Calculated properties

r²SCAN gives an atomically thin sheet of MgGeBr6 [R3, rhombohedral] (N = 2 layers) a theoretical direct gap E_g,dir of 1.833 eV.